Simulation summary

According to DFT (r2SCAN), MgCdSTe (space group R3m) has a volume of 28.8 A^3/atom.